{"formula": "Bi2O3", "sg": "I-43d", "case": "no spin", "xc": "r2SCAN", "formation enthalpy [eV atom⁻¹]": -1.12, "observed": "Bi2O3 (P21/c): formation enthalpy = -577 kJ/mol (298 K)"}